DFT results

- hexagonal Ga2Pt3Na in P6/mmm, element: Na: PBEsol, harmonic PBEsol rms displacement of Na along one axis at 298 K 0.192 Å